Computed values

Crystal & System & Functional & Remark & O 1s binding energy (referenced to the vacuum level of the adsorbate-free surface, calibrated to one measured line) [eV] & O 1s CLS relative to the substrate component [eV] \\
\hline
dried amorphous SiO2, with strained, exposed Si and 1.4 free OH per nm² & O atom (in C2F3O2; bonded to C, and to Si of the surface) of reacted CF3COOH (split into C2F3O2 (on Si) and H (on O)), coverage 0.69 per nm² & HSE06 ΔSCF on r²SCAN+rVV10 geometries & its lab check passed, but had no case like this; one small patch, and a learned potential made the glass; the surface is metastable, as it has a lower form; other products may be lower & 539.82 & 1.66 \\